Computed values

When La:HfO₂ (polar Pca2_1, 12.5% cation substitution, dopants clustered on adjacent sites, compensating vacancies on 3.12% of O sites) (stress-free, Hf28La4O62 cell, lowest unconstrained path found for polarization reversal in 32 formula units) is calculated with r²SCAN+rVV10 (remark: the polar phase is strongly distorted), the volume per cation site (at the transition state) is 34.57 Å³ and the computed band gap (at the transition state) is 4.54 eV.
We ran DD-r²SCAN on a vacancy of Si next to interstitial H in alpha-quartz SiO2 (P3221) (net spin 1 μB at charge -2 and 0 μB at charge -3, in a metastable form at charge -3) (remark: one charge is never the lowest (negative U); an unsure charge correction; the carrier changes its orbital on the way; one vibration describes it poorly; such barriers missed their lab check, and real ones can be far lower) and found that its classical capture barrier from the configuration-coordinate curves (electron capture at charge -2) is 0.05 eV and its Marcus capture barrier (electron capture at charge -2) is 0.06 eV.
We ran r²SCAN on an In atom (bonded to 6 O at 2.16 to 2.31 Å) in In-Ga-O in the amorphous phase (In:Ga at. ratio 2:1) (defect-free, quenched sample 8) (remark: such values missed their lab check, which had only other elements; a learned potential made the glass) and found that its quadrupole coupling C_Q of ¹¹⁵In is 215 MHz and its field-gradient asymmetry η is 0.21.
When an O atom (bonded to 3 Ga; 3.50 Å from the defect) at an O vacancy (charge +2; the missing O was bonded to 3 Ga; nearest metals Ga at 1.9 Å, Ga at 2.2 Å, Ga at 2.8 Å, Ga at 3.0 Å and Ga at 3.3 Å) in In-Ga-O in the amorphous phase (In:Ga at. ratio 1:5) is calculated with r²SCAN (remark: not checked against measurements; a learned potential made the glass; includes a lasting rearrangement of the glass; without the cell's charged background, about 0.2 eV higher per unit of positive charge; with the core hole its sign may differ), the initial-state O 1s binding-energy shift (relative to its element's mean in the defect-free film) is 0.29 eV and the initial-state O 1s binding-energy shift (relative to the same atom without the defect) is -0.02 eV.
We ran optB88-vdW//rev-vdW-DF2 on the reaction (CH3)2NNH2* → CH3N(CH2)NH2* + H* on Ru(0001) precovered with 1.9 (MeCp) per nm² (1.59 nm² cell) (remark: the same calculation in rev-vdW-DF2 missed its lab check on clean surfaces' barriers; the clean surface's cell may differ in width) and found that its energy of the transition state less that on the clean surface, both relative to the gas is 0.52 eV.
We ran PBEsol ΔSCF on r²SCAN+rVV10 geometries on an Al atom (in AlCl; bonded to Cl, and to 3 O of the surface) of the adsorbed product of the step O-H* + O-AlMeCl* → (O)2AlCl* + CH4 (earlier: AlMe2Cl monomer binds at O-H and loses Me as CH4) on hydroxylated hexagonal La₂O₃(0001) with a surface OH concentration of 10.0 × 10¹⁴ cm⁻² (coverage 0.83 per nm²) (remark: not checked against measurements; one of several forms of this termination; the surface is metastable, as it has a lower form; the product may have lower forms; a little less sure, as it converged slowly) and found that its core-level Al 2p3/2 binding-energy shift (relative to Al bonded to 2 C and Cl in gaseous AlMe2Cl) is -3.83 eV.
We ran HSE06 ΔSCF on r²SCAN+rVV10 geometries on an F atom (bonded to Si, and to Hf of the surface; F-Si 1.69 Å, F-surface Hf 2.34 Å; one of 2 alike) of intact adsorbed SiF4 on bare monoclinic-phase HfO₂ (001) substrate (coverage 0.95 per nm²) (remark: not checked against measurements; the surface is metastable, as it has a lower form; at best metastable, as a reacted form is lower; a bond of the surface opens) and found that its core-level F 1s binding-energy shift (relative to F bonded to Si in gaseous SiF4) is -2.55 eV.
We ran HSE06 on Si on N's site next to Ti on Si's site in beta-Si3N4 (P63/m) (charge 0, spin 1/2, on the N site with 3 Si at a mean 1.73 Å, about Cs symmetry, nucleus: Si with 3 N at 1.85 to 1.99 Å, part of the defect, 2.64 Å from the atom with the most spin) (remark: the isotropic part lacks core polarization) and found that its isotropic ²⁹Si hyperfine coupling a is 4.34 MHz and its axial ²⁹Si hyperfine coupling b (A∥ = a + 2b) is -1.93 MHz.
When a pair made of a magnesium-for-aluminum substitution and a magnesium-for-aluminum substitution (Mg_Al–Mg_Al) in alpha-alumina (charge 0, spin 1, about Ci symmetry, nucleus: Mg with 6 O at 1.90 to 2.25 Å, part of the defect, 2.01 Å from the atom with the most spin, mean of 2 alike) is calculated with PBEsol on HSE06 geometries, the quadrupole coupling eQVzz/h of ²⁵Mg is -5.73 MHz and the net spin on the atom (in its Voronoi cell) is 0.003 electrons.
We ran HSE06 ΔSCF on r²SCAN geometries on an O atom (of a hydroxyl; neighbours Ga at 1.88 Å (which has 4 O), Zn at 1.99 Å (4 O); H at 0.985 Å; 0.99 Å from the defect) at interstitial H (charge -1; as a hydroxyl; nearest metals Zn at 2.4 Å, Ga at 2.5 Å, Ga at 2.6 Å, Zn at 2.6 Å and Ga at 2.9 Å) in Ga-Zn-O in the amorphous phase (Ga:Zn at. ratio 1:1) (remark: a learned potential made the glass; metals trap two of the electrons; without the cell's charged background, about 0.2 eV higher per unit of positive charge) and found that its core-level O 1s binding-energy shift (relative to its element's mean in the defect-free film) is 1.01 eV.
We ran HSE06 on a-In-Ga-Zn-O (In:Ga:Zn = 3:1:2) containing an O_i defect (at a site where it rests at charge 0 as a peroxide ion, with O bonded to Ga at 1.86 Å, In at 2.27 Å, and O bonded to Zn at 2.02 Å, In at 2.32 Å) (remark: a learned potential made the glass; not checked against measurements, and a related check on crystals missed; a single hole may be bound too weakly; one site in one model) and found that its effective correlation energy U is -1.05 eV.
When vacancy-mediated tin diffusion in titanium silicon carbide (P6₃/mmc) (on Si's site, paired with a vacancy of Si) is calculated with r²SCAN (remark: not checked against measurements; activation energies built on it missed their lab check), the migration barrier (within the (001) plane) is 0.80 eV and the top of the highest hop in which the guest moves (above the lowest guest-vacancy pair) is 0.80 eV.
We ran r²SCAN on Al migration by the vacancy mechanism in 3C-SiC (F-43m) (path: the lowest for long-range travel, on Si's site, paired with a vacancy of Si, charge -1) (remark: a change of spin could lower the barrier; the pair may not be bound; not checked against measurements) and found that its migration barrier is 4.57 eV, its migration volume (positive if pressure raises the barrier) is 11.3 Å³, its slope of the migration barrier with tensile biaxial strain in the (001) plane (minimum over orientations) is -340 meV/%, its slope of the migration barrier with tensile biaxial strain in the (001) plane (maximum over orientations) is 26 meV/%, its slope of the migration barrier with tensile strain under uniaxial stress along [110] (minimum over orientations) is -187 meV/% and its slope of the migration barrier with tensile strain under uniaxial stress along [110] (maximum over orientations) is 46 meV/%.
When Ir-segregated Cu(111)/Ru(0001) coincidence interface (substituting on the most open Cu site, one solute atom per 0.72 nm², matched at 13:12 surface cells, rotated by 16.1°, Ru strained by -2.7% and -2.7%) is calculated with r²SCAN (remark: not checked against measurements; an idealized interface, with no sites tried inside the Ru), the segregation energy from a substitutional site in bulk Cu (negative if bound) is 0.01 eV.
When the reaction Si-O + CH3OH → Si-OCH3 + H-O of one molecule with one Si-O bond in phosphosilicate glass (PSG) with P:Si = 1:8 (Si₃₂P₄O₇₄ model) (at one 1.62 Å bond picked as typical, with the attacked Si bonded to 4 O, and the leaving O to 2 Si at an angle of 131° to the bond, with the molecule beside it, before it reacts) is calculated with r²SCAN+rVV10 (remark: the glass is a bond-switching model), the distance from the attacked Si to the leaving O is 1.62 Å, the distance from the attacked Si to the molecule's O is 3.14 Å, the distance from the molecule's O to the transferred H is 0.98 Å and the distance from the leaving O to the transferred H is 3.37 Å.
When the adsorbed product of the step C-H* + HfCl4 → C-HfCl3* + HCl on diamond(111), with one H on each top C atom (coverage 1.14 per nm²) is calculated with r²SCAN on r²SCAN+rVV10 geometries (remark: the product may have lower forms), the shift of the vacuum level by the adsorbate (relative to the adsorbate-free surface) is 0.84 eV.